Computed values

At the ωB97M-V//ωB97X-D3(BJ) level, gaseous TaCl (name: tantalum monochloride) (remark: not checked against measurements; includes a large, rough spin-orbit shift; a ground state's spin is unsure) shows a vertical ionization energy of 7.68 eV and an IE_ad of 7.61 eV.

At the CCSD(T)//ωB97X-D3(BJ) level, gaseous ZrCl2(OEt) (name: dichloro(ethoxo)zirconium) (remark: not checked against measurements) shows a vertical ionization energy of 7.30 eV, an IE_ad of 7.08 eV, a vertical electron affinity EA_v of 0.95 eV, an electron affinity (adiabatic) of 1.02 eV and an E(neutral) − E(anion) at the anion's equilibrium geometry of 1.07 eV.

At the ωB97M-V//ωB97X-D3(BJ) level, gaseous IrH2F2 (name: difluorodihydridoiridium) (remark: not checked against measurements) shows a vertical ionization energy of 10.28 eV, an adiabatic ionization energy (AIE) including structural rearrangement of the cation of 9.42 eV, a vertical electron affinity EA_v of 1.85 eV, an electron affinity (adiabatic) of 2.36 eV and an E(neutral) − E(anion) at the anion's equilibrium geometry of 2.72 eV.

At the r2SCAN-D4//ωB97X-D3(BJ) level, gaseous SiMe(OMe)2 (name: dimethoxo(methyl)silicon) (remark: not checked against measurements) shows a vertical ionization energy of 7.42 eV, an IE_ad of 6.05 eV, a vertical electron affinity EA_v of 0.30 eV, an electron affinity (adiabatic) of 0.95 eV and an E(neutral) − E(anion) at the anion's equilibrium geometry of 1.69 eV.

At the PBE0-D3(BJ)//ωB97X-D3(BJ) level, gaseous BCl3(NH3) (name: amminetrichloroboron) (remark: not checked against measurements) shows a vertical ionization energy of 10.13 eV and an IE_ad of 9.83 eV.

At the r2SCAN-D4//ωB97X-D3(BJ) level, gaseous Mo(CF3)Cl5 (name: pentachloro(trifluoromethyl)molybdenum) (remark: not checked against measurements) shows a vertical ionization energy of 9.85 eV, an adiabatic ionization energy (AIE) including structural rearrangement of the cation of 7.34 eV, a vertical electron affinity EA_v of 3.83 eV, an electron affinity (adiabatic) of 4.24 eV and an E(neutral) − E(anion) at the anion's equilibrium geometry of 4.27 eV.

At the r2SCAN-D4//ωB97X-D3(BJ) level, gaseous P(O)H (name: hydridooxophosphorus) (remark: not checked against measurements) shows a vertical ionization energy of 10.15 eV, an IE_ad of 10.10 eV, a vertical electron affinity EA_v of 1.13 eV, an electron affinity (adiabatic) of 1.28 eV and an E(neutral) − E(anion) at the anion's equilibrium geometry of 1.33 eV.

At the ωB97M-V//ωB97X-D3(BJ) level, gaseous PFBr2 (name: dibromofluorophosphine) shows a vertical ionization energy of 10.28 eV.

At the CCSD(T)//ωB97X-D3(BJ) level, gaseous BBr3(CO) (name: tribromo(carbonyl)boron) (remark: not checked against measurements) shows a vertical ionization energy of 10.21 eV, an IE_ad of 9.87 eV, a vertical electron affinity EA_v of 0.58 eV, an electron affinity (adiabatic) of 1.85 eV and an E(neutral) − E(anion) at the anion's equilibrium geometry of 2.98 eV.

At the ωB97M-V//ωB97X-D3(BJ) level, gaseous PCl2(OEt) (name: dichloro(ethoxy)phosphine) (remark: not checked against measurements) shows a vertical ionization energy of 10.10 eV, an IE_ad of 9.23 eV, an electron affinity (adiabatic) of 0.78 eV and an E(neutral) − E(anion) at the anion's equilibrium geometry of 3.07 eV.

At the CCSD(T)//ωB97X-D3(BJ) level, gaseous WSCl4 (name: tetrachlorosulfidotungsten) (remark: not checked against measurements) shows a vertical ionization energy of 10.89 eV, an IE_ad of 10.08 eV, a vertical electron affinity EA_v of 3.23 eV, an electron affinity (adiabatic) of 3.48 eV and an E(neutral) − E(anion) at the anion's equilibrium geometry of 3.59 eV.

According to r2SCAN-D4//ωB97X-D3(BJ), gaseous IrCp(CO) (name: carbonyl(cyclopentadienyl)iridium) (remark: not checked against measurements; a ground state's spin is unsure) has a vertical ionization energy of 7.27 eV, an IE_ad of 7.08 eV, a vertical electron affinity EA_v of 1.28 eV and an electron affinity (adiabatic) of 1.61 eV.

According to PBE0-D3(BJ)//ωB97X-D3(BJ), gaseous SnH2(NHMe2) (name: (dimethylamine)dihydridotin) (remark: not checked against measurements) has a vertical ionization energy of 7.50 eV, an IE_ad of 7.02 eV, an adiabatic electron affinity (anion is a weakly bound complex of fragments) of 0.49 eV and a vertical electron detachment energy of the weakly bound anionic fragment complex of 1.48 eV.

According to ωB97M-V//ωB97X-D3(BJ), gaseous MoSCl2 (name: dichlorosulfidomolybdenum) (remark: not checked against measurements) has a vertical ionization energy of 9.08 eV, an IE_ad of 8.83 eV, a vertical electron affinity EA_v of 2.27 eV, an electron affinity (adiabatic) of 2.57 eV and an E(neutral) − E(anion) at the anion's equilibrium geometry of 2.77 eV.

At the r2SCAN-D4//ωB97X-D3(BJ) level, gaseous AlS (name: aluminium monosulfide) (remark: not checked against measurements) shows a vertical ionization energy of 9.31 eV, an IE_ad of 9.12 eV, a vertical electron affinity EA_v of 2.44 eV, an electron affinity (adiabatic) of 2.49 eV and an E(neutral) − E(anion) at the anion's equilibrium geometry of 2.52 eV.

According to ωB97M-V//ωB97X-D3(BJ), gaseous InF(NH2) (name: amidofluoroindium) (remark: not checked against measurements) has a vertical ionization energy of 8.83 eV, an IE_ad of 7.73 eV, a vertical electron affinity EA_v of 2.00 eV, an electron affinity (adiabatic) of 2.40 eV and an E(neutral) − E(anion) at the anion's equilibrium geometry of 2.70 eV.

According to ωB97M-V//ωB97X-D3(BJ), gaseous Ir(C4H6) (name: (butadiene)iridium) (remark: not checked against measurements) has a vertical ionization energy of 6.37 eV, an IE_ad of 6.19 eV, a vertical electron affinity EA_v of 0.49 eV, an electron affinity (adiabatic) of 1.06 eV and an E(neutral) − E(anion) at the anion's equilibrium geometry of 0.96 eV.

At the B2GP-PLYP-D3(BJ)//ωB97X-D3(BJ) level, gaseous GeCl3(O2CH) (name: trichloro(formato)germane) (remark: not checked against measurements) shows a vertical ionization energy of 11.42 eV, an IE_ad of 10.58 eV, a vertical electron affinity EA_v of 0.33 eV, an electron affinity (adiabatic) of 1.88 eV and an E(neutral) − E(anion) at the anion's equilibrium geometry of 3.64 eV.

At the B2GP-PLYP-D3(BJ)//ωB97X-D3(BJ) level, gaseous Bi(SiH3)2 (name: bis(silyl)bismuth) (remark: not checked against measurements) shows a vertical ionization energy of 7.67 eV, an IE_ad of 7.44 eV, a vertical electron affinity EA_v of 1.71 eV, an electron affinity (adiabatic) of 1.85 eV and an E(neutral) − E(anion) at the anion's equilibrium geometry of 2.00 eV.

At the PBE0-D3(BJ)//ωB97X-D3(BJ) level, gaseous PhCHO (name: benzaldehyde) shows a vertical ionization energy of 9.46 eV and an IE_ad of 9.35 eV.

At the B2GP-PLYP-D3(BJ)//ωB97X-D3(BJ) level, gaseous Mn(EtCp) (name: (ethylcyclopentadienyl)manganese) shows a vertical ionization energy of 6.78 eV.

According to CCSD(T)//ωB97X-D3(BJ), gaseous AlH3(PMe3) (name: trihydrido(trimethylphosphine)aluminium) (remark: not checked against measurements) has a vertical ionization energy of 9.79 eV and an adiabatic ionisation potential (AIP) for forming the cation as weakly bound fragments of 7.85 eV.

At the ωB97M-V//ωB97X-D3(BJ) level, gaseous Zn(SiMe3)2 (name: bis(trimethylsilyl)zinc) (remark: not checked against measurements) shows a vertical ionization energy of 7.46 eV, an IE_ad of 6.89 eV, an electron affinity (adiabatic) of 0.09 eV and an E(neutral) − E(anion) at the anion's equilibrium geometry of 0.66 eV.

According to ωB97M-V//ωB97X-D3(BJ), gaseous NH2 (name: amino radical) (remark: not checked against measurements) has a vertical ionization energy of 12.07 eV, a vertical electron affinity EA_v of 0.66 eV, an electron affinity (adiabatic) of 0.67 eV and an E(neutral) − E(anion) at the anion's equilibrium geometry of 0.66 eV.

According to B2GP-PLYP-D3(BJ)//ωB97X-D3(BJ), gaseous [CuI]2 (name: copper monoiodide dimer) has a vertical ionization energy of 8.68 eV.

At the ωB97M-V//ωB97X-D3(BJ) level, gaseous CrO2F (name: fluorodioxochromium) (remark: not checked against measurements; unsure, as CCSD(T) disagrees; the double hybrid and the other functionals disagree) shows a vertical ionization energy of 11.54 eV and an IE_ad of 11.20 eV.

At the ωB97M-V//ωB97X-D3(BJ) level, gaseous ZrOI (name: iodooxozirconium) (remark: not checked against measurements) shows a vertical ionization energy of 7.11 eV and an IE_ad of 7.06 eV.

At the B2GP-PLYP-D3(BJ)//ωB97X-D3(BJ) level, gaseous ZrCpMe (name: (cyclopentadienyl)(methyl)zirconium) (remark: not checked against measurements) shows a vertical ionization energy of 5.93 eV, an IE_ad of 5.76 eV and a vertical electron affinity EA_v of 0.34 eV.

At the CCSD(T)//ωB97X-D3(BJ) level, gaseous CuI (name: copper monoiodide) (remark: includes a large, rough spin-orbit shift) shows a vertical ionization energy of 8.80 eV.

At the B2GP-PLYP-D3(BJ)//ωB97X-D3(BJ) level, gaseous In(NHMe) (name: (methylamido)indium) (remark: not checked against measurements) shows a vertical ionization energy of 7.88 eV and an IE_ad of 7.25 eV.

At the B2GP-PLYP-D3(BJ)//ωB97X-D3(BJ) level, gaseous InH(NH2) (name: amidohydridoindium) (remark: not checked against measurements) shows a vertical ionization energy of 7.75 eV and a vertical electron affinity EA_v of 1.03 eV.

According to r2SCAN-D4//ωB97X-D3(BJ), gaseous SnF2Br2 (name: dibromodifluorotin) (remark: not checked against measurements) has a vertical ionization energy of 11.13 eV, an IE_ad of 10.90 eV, a vertical electron affinity EA_v of 1.51 eV, an electron affinity (adiabatic) of 2.77 eV and an E(neutral) − E(anion) at the anion's equilibrium geometry of 3.71 eV.